DFT results

HISS gives N_O-H complex near the a-Al₂O₃/a-InGaZnO₄ interface (distance from interface 1 into the amorphous InGaZnO₄: 2.5 Å) (remark: one site in one model; a metastable level in HSE06; the same calculation in HSE06 missed its lab check) a transition level above valence band of amorphous InGaZnO4 (+1/0) of 1.53 eV. HISS gives (Al_Ga + F) near the a-SiO₂/a-InGaZnO₄ interface (model 2) (distance from interface 1 into the amorphous InGaZnO₄: 6.4 Å) (remark: one site in one model; a metastable level in HSE06; includes a wider rearrangement of the stack; its depth differs with its charge; the same calculation in HSE06 missed its lab check) a transition level above valence band of amorphous InGaZnO4 (+2/+1) of 1.85 eV. HISS gives oxygen vacancy (V_O) close to the interface between amorphous HfO₂ and amorphous InGaZnO₄ (distance to interface 1 = 5.1 Å, in a-InGaZnO₄, nearest neighbors 2 × Ga, 1 × In, 1 × Zn) (remark: one site in one model; one charge is only metastable; the glass itself may hold the carrier; the defect moves or rebonds away from this site; not converged with the cell's size; a lower structure may be missing; the same calculation in HSE06 missed its lab check) a transition level above valence band of amorphous InGaZnO4 (+2/0) of 4.00 eV.